DFT results

G₀W₀@r²SCAN (with r²SCAN's spin-orbit coupling added) gives GeNb₉O₉Cl₂₀F (space group Cm) a theoretical G0W0+SOC direct band gap of 2.28 eV and a theoretical G₀W₀+SOC gap difference Eg(direct) − Eg(fundamental) of 0.04 eV.
optB86b-vdW gives RbRuOF₅ (space group P1) a formation enthalpy of -2.0 eV per atom.
DFT (r2SCAN) gives AlTi3Si3O12N (space group R3) an optical permittivity ε_opt of 4.15, a wavenumber of the lowest optical phonon at the Γ point of 171 cm^-1 and a highest zone-centre phonon wavenumber with the longitudinal-optical (LO) correction of 1070 cm^-1.
r²SCAN+rVV10 gives Tl₂SeO₃ (space group P3̄) a theoretical bandgap of 2.5 eV.
hybrid DFT (HSE06) gives Ga2Al2C3 (space group R-3m) a theoretical min. direct gap of 2.78 eV, a mass per unit volume of 4.57 g cm⁻³ and an energy above the convex hull of competing phases of 259 meV atom⁻¹.
DFT (r2SCAN) gives DyNi₃Al₉ (space group R32) a maximum phonon frequency ω_max at the Gamma point (no NAC) of 432 cm^-1, a wavenumber of the softest optical phonon of 107 cm^-1 and a root mean square phonon frequency ω_rms of 266 cm^-1.
DFT (r2SCAN) gives YRuSi₃ (space group I4mm) a theoretical bandgap of 0.0 eV.
DFT (r2SCAN) gives the (001) surface of CsPd2P2 (space group I4/mmm) a surface energy γ of 0.3 J m-2.
DFT (r2SCAN) gives Au₄Ga₃RhO₈ (space group P6₃/mmc) a mass per unit volume of 10.45 g cm⁻³, an energy above the convex hull of competing phases of 7 meV atom⁻¹ and an energy of cohesion of 4.32 eV per atom.
r²SCAN+rVV10 predicts that LiNbRhIn (space group F4̄3m) has a formation enthalpy of -0.4 eV per atom.
hybrid DFT (HSE06) predicts that La₃YSn₄O₁₄ (space group R3̄m) has a theoretical min. direct gap of 4.42 eV and a theoretical Eg (with SOC) of 4.41 eV.
DFT (r2SCAN) predicts that Y₂Ir₃Ge₅ (space group Ibam) has a net spin moment of 0.0 μB/atom.